{"formula": "reaction Ru(CH2CHCH2)2(cod)* → Ru(CH2CHCH2)(cod)* + CH2CHCH2* on Ru(0001) precovered with 7.5 CO per nm²", "case": "1.59 nm² cell, cod: 1,5-cyclooctadiene", "xc": "harmonic transition-state theory on rev-vdW-DF2", "remark": "this method missed its lab check on clean surfaces' barriers; the barrier may be too high, as the path starts above the reactants' lowest state; the saddle has no imaginary mode on a rigid slab; a lower path may have been missed; any barrier to entering the layer is left out; the saddle is mainly another motion than the bond's breaking; may be too fast, as any rise to the separated fragments isn't counted", "common logarithm of the reaction probability per surface collision from the gas phase at 300 °C, layer blocking not included": 0.0}
{"formula": "the reaction MoCp(CO)2(NO)* → MoCp(CO)(NO)* + CO* on Mo(110) precovered with 4.6 NH per nm²", "case": "1.75 nm² cell", "xc": "harmonic transition-state theory on RPBE//rev-vdW-DF2", "remark": "may be too fast, as any rise to the separated fragments isn't counted", "common logarithm of the reaction probability per surface collision from the gas phase at 300 °C, layer blocking not included": 0.0}
{"formula": "chd* → cyclo[CH2CHCHCHCHCH]* + H* on Rh(111) at a CO precoverage of 7.9 nm⁻²", "case": "1.01 nm² cell, chd: 1,3-cyclohexadiene", "xc": "harmonic transition-state theory on RPBE//rev-vdW-DF2", "remark": "any barrier to entering the layer is left out", "common logarithm of the reaction probability per surface collision from the gas phase at 300 °C, layer blocking not included": -17.8}
{"formula": "the reaction Co(CO)4* → Co(CO)3* + CO* on Co/Si-terminated CoSi(100) precovered with 2.6 N(CH3)2 per nm²", "case": "1.17 nm² cell", "xc": "harmonic transition-state theory on rev-vdW-DF2", "remark": "this method missed its lab check on clean surfaces' barriers; the barrier may be too high, as the path starts above the reactants' lowest state; the saddle is mainly another motion than the bond's breaking; may be too fast, as any rise to the separated fragments isn't counted", "common logarithm of the reaction probability per surface collision from the gas phase at 300 °C, layer blocking not included": 0.0}